crystal & space group & case & functional & remark & result \\
\hline
RuSb$_{2}$Te(11$\bar{1}$) slab & P$\bar{1}$ & another termination & r2SCAN+rVV10 & may be polar & surface energy per unit area 1.0 J/m2 \\
PbLu$_{3}$V$_{4}$O$_{16}$ & Amm2 & - & HSE06 & - & computed energy gap 1.4 eV \\
Pt$_{2}$Pb$_{3}$ & P6$_{3}$/mmc & - & r²SCAN & - & density ρ 13.85 g/cm³; decomposition energy (negative if stable) -4 meV/atom; energy of cohesion 4.23 eV atom⁻¹; density of states at the Fermi energy 0.38 per eV per atom \\
Ta$_{2}$AsSe$_{2}$ & R3m & - & r2SCAN+rVV10 & - & interlayer slip barrier per unit area 1.40 meV/Å^2 \\